Computed values

crystal & system & theory & remark & clamped static relative permittivity perpendicular to the c axis & static k value along c at fixed strain \\
\hline
wurtzite-structure AlN containing 16.7 at.% magnesium and 16.7 at.% hafnium relative to total cations & (0001) film at -1% biaxial strain, one quasi-random Al32Mg8Hf8N48 cell & r2SCAN+rVV10 & not checked against measurements & 8.80 & 11.41 \\
wurtzite Al$_{0.75}$Sc$_{0.25}$N with zirconium substituted on 6.25% of cation sites and a compensating cation-vacancy concentration of 2.08% of cation sites & (0001) film at -1% biaxial strain, one quasi-random Al32Sc12Zr3N48 cell & r2SCAN meta-GGA & not checked against measurements & 9.56 & 14.55 \\